Calculated properties

Cs2SeF6 (space group #225) (ISPIN = 1) was studied in DFT (r2SCAN), where its cell volume per atom equals 21.0 Å³/atom.

Gd2FeSc2Cl4 (space group Cc) was studied in DFT (r2SCAN) (remark: the magnetic order is undecided), where its largest atomic magnetic moment equals 7.22 μ_B and its magnetization equals 0.00 T.

In the lab, AgIO3 (Pca21) shows a formation enthalpy of -42.02 kcal/mol (298 K). AgIO3 (space group #198) was studied in DFT (r2SCAN), where its formation energy equals -0.29 eV atom⁻¹.

PICl6 (space group P-421m) was studied in r2SCAN+D4, where its cell volume per atom equals 30.9 Å³/atom.

Within DFT (r2SCAN), Li6PdI8 (space group Fm-3m) is found to have a volumetric mass density of 4.50 g/cc, an E_compound − E_competing phases of 48 meV per atom and an E_coh of 2.70 eV atom⁻¹.

K2B11C (space group #99) was studied in DFT (r2SCAN), where its volumetric mass density equals 2.40 g/cc, its E_compound − E_competing phases equals -1 meV per atom, its E_coh equals 5.67 eV atom⁻¹ and its N(EF) equals 0.13 per eV per atom.

Rb2InH2(BH4) (space group #11) was studied in DD-RSH-CAM with spin-orbit coupling, where its calculated difference between the lowest direct and fundamental band gaps (E_dir − Eg) in DD-RSH-CAM equals 0.00 eV.

Mg3Fe3O8 (magnesium iron oxide) (space group #166) was studied in r2SCAN+U (remark: the magnetic order is undecided), where its largest atomic magnetic moment equals 3.74 μ_B, its magnetization equals 0.48 T, its magnitude of the spin polarization at the Fermi level equals 99 % and its energy by which FM order is favored over the best competing order equals -66 meV per magnetic atom.